Calculated properties

## Be2Zn3Se3Te2 [Cm, No. 8]
PET-OMAD-S+D3(BJ) (machine-learned potential) results
frequency of the lowest Γ-point optical mode (negative values denote imaginary frequencies): 51.36 1/cm

## UNi5 [F-43m, No. 216]
r2SCAN results
frequency of the lowest Γ-point optical mode (negative values denote imaginary frequencies): 91.54 1/cm

## HIrS2 [Pmn21, No. 31]
rev-vdW-DF2 results
frequency of the lowest Γ-point optical mode (negative values denote imaginary frequencies): 91.23 1/cm
threshold energy for strong absorption (10 per micrometer): 1.167 eV
index of refraction at 193 nm: 2.038
k at 193 nm: 1.493

## Pd4Ni3Sn2 [C2/m, No. 12]
PET-OMat-S (machine-learned potential) results
frequency of the lowest Γ-point optical mode (negative values denote imaginary frequencies): 66.35 1/cm

## α-sodium monouranate, under +1.5% shear between [100] and [010]
PBEsol results
frequency of the lowest Γ-point optical mode (negative values denote imaginary frequencies): 55.67 1/cm
direction-averaged optical dielectric constant: 3.833
long-wavelength refractive index n∞ averaged over polarisation directions: 1.958

## Sr2Au6Sn [C2/m, No. 12]
PET-OMat-S (machine-learned potential) results
frequency of the lowest Γ-point optical mode (negative values denote imaginary frequencies): 39.59 1/cm

## Cu8Ga [I4/mmm, No. 139]
MACE-MPA-0 (machine-learned potential) results
frequency of the lowest Γ-point optical mode (negative values denote imaginary frequencies): 125.4 1/cm

## VNiSi3 [Cmmm, No. 65]
PET-OMat-S (machine-learned potential) results
remark: doubtful: it relaxed to a cell whose proportions differ from the given one's by over 8%
frequency of the lowest Γ-point optical mode (negative values denote imaginary frequencies): 63.69 1/cm

## ScAsS [P4/nmm, No. 129]
PBEsol results
frequency of the lowest Γ-point optical mode (negative values denote imaginary frequencies): 60.43 1/cm

## Ru8Ag [I4/mmm, No. 139]
PBEsol results
frequency of the lowest Γ-point optical mode (negative values denote imaginary frequencies): -200.4 1/cm

## CaAuAs [P63mc, No. 186]
SevenNet-l3i5 (machine-learned potential) results
frequency of the lowest Γ-point optical mode (negative values denote imaginary frequencies): 38.99 1/cm

## NbCu2 [Immm, No. 71]
HSE06 results
frequency of the lowest Γ-point optical mode (negative values denote imaginary frequencies): 116.4 1/cm

## Ta2Nb4As3Bi3 [Cm, No. 8]
PET-OMAD-S (machine-learned potential) results
frequency of the lowest Γ-point optical mode (negative values denote imaginary frequencies): 64.85 1/cm

## MoP (molybdenum phosphide) [P63/mmc, No. 194], under biaxial strain of -2% in the (0001) plane
PBEsol results
frequency of the lowest Γ-point optical mode (negative values denote imaginary frequencies): 176.7 1/cm

## C22H12O4 [P-1, No. 2]
rVV10 results
remark: doubtful: the cell isn't fully relaxed
frequency of the lowest Γ-point optical mode (negative values denote imaginary frequencies): 36.90 1/cm

## MnIr2Sn4 [R-3m, No. 166]
r2SCAN results
remark: not the ground state; doubtful: it relaxed to a cell whose proportions differ from the given one's by over 8%
frequency of the lowest Γ-point optical mode (negative values denote imaginary frequencies): 49.38 1/cm

## Sc3In5 [Cmmm, No. 65]
PBEsol results
frequency of the lowest Γ-point optical mode (negative values denote imaginary frequencies): 54.62 1/cm

## ScMnPd2 [P4/mmm, No. 123]
PBEsol results
frequency of the lowest Γ-point optical mode (negative values denote imaginary frequencies): 124.6 1/cm

## BaAuAlH6 [F-43m, No. 216]
PET-MAD-S 1.6 (machine-learned potential) results
frequency of the lowest Γ-point optical mode (negative values denote imaginary frequencies): -230.1 1/cm

## MnCu2Ga [Fm-3m, No. 225], Fm-3m starting geometry
MACE-MPA-0 (machine-learned potential) results
frequency of the lowest Γ-point optical mode (negative values denote imaginary frequencies): 125.4 1/cm

## Ba3Mg4La [P4/mmm]
PET-OMat-S (machine-learned potential) results
frequency of the lowest Γ-point optical mode (negative values denote imaginary frequencies): 39.46 1/cm

## VRhAuZn [I-4m2, No. 119]
PET-OMat-S (machine-learned potential) results
frequency of the lowest Γ-point optical mode (negative values denote imaginary frequencies): 101.4 1/cm

## C9H5N [P-1, No. 2], at 1.5 GPa
rVV10 results
frequency of the lowest Γ-point optical mode (negative values denote imaginary frequencies): 37.23 1/cm

## Y2PdMn3Sn4 [P-4m2, No. 115]
PET-OMat-S (machine-learned potential) results
frequency of the lowest Γ-point optical mode (negative values denote imaginary frequencies): 25.74 1/cm